DFT results

AM05 predicts that Al2GaSb3 [Imm2] (-2% axial strain in the [010] direction) has a harmonic mean of the directional hole effective masses of 0.118 m₀.